Computed values

Task: estimate the LDA result for cubic Al$_{2}$Y$_{6}$N (Fm$\bar{3}$m, no. 225).
Answer: density of states N(E) averaged over approximately E$_{F}$ ± 0.4 eV 0.760 states/eV per atom

Task: estimate the PBEsol result for a neutral Cd vacancy in hcp Cd (P63/mmc) (36-atom cell) (remark: doubtful: it relaxed to a cell whose proportions differ from the given one's by over 8%).
Answer: density of states N(E) averaged over approximately E$_{F}$ ± 0.4 eV 0.344 states/eV per atom

Task: estimate the r²SCAN+SOC result for YRh3B2 (P6/mmm).
Answer: density of states N(E) averaged over approximately E$_{F}$ ± 0.4 eV 0.358 states/eV per atom

Q: What does r2SCAN give for Hf substituting for Ni in Ni2B (I4/mcm) (1 in 16)?
A: The density of states N(E) averaged over approximately E$_{F}$ ± 0.4 eV is 0.496 states/eV per atom.

Task: estimate the mBEEF result for Ti$_{\mathrm{Zr}}$ in cubic V$_{4}$NbZr (F$\bar{4}$3m, no. 216) (1 of 4 replaced) (remark: doubtful: the pseudopotential, basis or grid may have caused an error).
Answer: density of states N(E) averaged over approximately E$_{F}$ ± 0.4 eV 1.488 states/eV per atom

Q: What does PBEsol give for Te$_{\mathrm{Se}}$ in rhombohedral Sc$_{5}$SeS$_{4}$ (R$\bar{3}$m, no. 166) (1 of 4 replaced)?
A: The density of states N(E) averaged over approximately E$_{F}$ ± 0.4 eV is 0.529 states/eV per atom.

Q: What does HISS give for neutral Va$_{\mathrm{Pd}}$ (next to 4 Pd and 8 Pt) in tetragonal Pd$_{3}$Pt$_{2}$ (I4/mmm, no. 139) (periodic cell with 25 atoms)?
A: The density of states N(E) averaged over approximately E$_{F}$ ± 0.4 eV is 1.005 states/eV per atom.

Q: What does HSE06 give for tetragonal ZnHf$_{5}$ (P4/mmm, no. 123)?
A: The density of states N(E) averaged over approximately E$_{F}$ ± 0.4 eV is 0.787 states/eV per atom.